- AgCu2GaS4 (space group Pmn21), -3% uniaxial strain along [001]: PBEsol V/N 18.6 Å^3/atom
- NbK₃O₈ (space group I4̄2m, #121): r2SCAN V/N 15.0 Å^3/atom
- C₅H₄Br₂OS₂ (space group C2/c, #15), P = 4 GPa: rVV10 lowest q = 0 optical phonon frequency ν_opt (minus sign if imaginary) 48.01 cm-1
- B₂AsBi (space group R3m, #160), +1% [112̄0] uniaxial strain: r2SCAN calculated E_gap 0.16 eV